orthorhombic VMoSi$_{2}$ (space group Pmm2), on the lattice of TiMoSi2 by HSE06 → density of states within about 0.2 eV of the Fermi level 0.527 states/eV per atom, mean Fermi velocity 5.101 10⁵ m/s
tetragonal Cu$_{3}$Ga$_{2}$Al (space group P4/mmm) by HSE06 → density of states within about 0.2 eV of the Fermi level 0.209 states/eV per atom, elastic constant C11 114.4 GPa, elastic constant C12 109.3 GPa, elastic constant C13 71.69 GPa, elastic constant C33 206.4 GPa, elastic constant C44 62.90 GPa
tetragonal TiIr$_{5}$P (space group P4/mmm) by HISS → density of states within about 0.2 eV of the Fermi level 0.323 states/eV per atom
WZnAl2 (space group I-4m2), +2% biaxial strain in the (001) plane, other dimensions held by r²SCAN+rVV10 → density of states within about 0.2 eV of the Fermi level 0.127 states/eV per atom, energy relative to the unstrained cell 14.25 meV/atom, mean in-plane stress, positive in tension 7.556 GPa